{"formula": "gaseous MoCl(CO)4", "case": "name: tetracarbonylchloromolybdenum", "xc": "ωB97M-V//ωB97X-D3(BJ)", "ground state multiplicity M": 2}
{"formula": "gaseous Ru(acac)(CO)", "case": "name: (acetylacetonato)(carbonyl)ruthenium", "xc": "ωB97M-V//ωB97X-D3(BJ)", "ground state multiplicity M": 2}
{"formula": "gaseous Ni(EtCp)⁻", "case": "anion of: (ethylcyclopentadienyl)nickel", "xc": "ωB97M-V//ωB97X-D3(BJ)", "remark": "a ground state's spin is unsure", "ground state multiplicity M": 3}
{"formula": "gaseous Nb(NtBu)Cl⁻", "case": "anion of: (tert-butylimido)chloroniobium", "xc": "ωB97M-V//ωB97X-D3(BJ)", "remark": "a ground state's spin is unsure", "ground state multiplicity M": 4}
{"formula": "gaseous FeOBr2⁻", "case": "anion of: dibromooxoiron", "xc": "ωB97M-V//ωB97X-D3(BJ)", "ground state multiplicity M": 6}
{"formula": "gaseous W(CO)4(OH2)⁺", "case": "cation of: aquatetracarbonyltungsten", "xc": "ωB97M-V//ωB97X-D3(BJ)", "ground state multiplicity M": 2}
{"formula": "gaseous Hf(NMe2)2(OEt)⁻", "case": "anion of: bis(dimethylamido)(ethoxo)hafnium", "xc": "ωB97M-V//ωB97X-D3(BJ)", "ground state multiplicity M": 1}
{"formula": "gaseous ReBr", "xc": "ωB97M-V//PBE0-D3(BJ)", "remark": "a ground state's spin is unsure", "electronic ground-state spin multiplicity": 5}
{"formula": "gaseous WI⁺", "case": "cation of: tungsten monoiodide", "xc": "ωB97M-V//ωB97X-D3(BJ)", "ground state multiplicity M": 5}
{"formula": "gaseous Zr(OtBu)", "case": "name: (tert-butoxo)zirconium", "xc": "ωB97M-V//ωB97X-D3(BJ)", "ground state multiplicity M": 2}
{"formula": "gaseous CrF4⁺", "case": "cation of: chromium tetrafluoride", "xc": "ωB97M-V//ωB97X-D3(BJ)", "ground state multiplicity M": 2}
{"formula": "gaseous Nb(NtBu)H⁻", "case": "anion of: (tert-butylimido)hydridoniobium", "xc": "ωB97M-V//ωB97X-D3(BJ)", "remark": "a ground state's spin is unsure", "ground state multiplicity M": 4}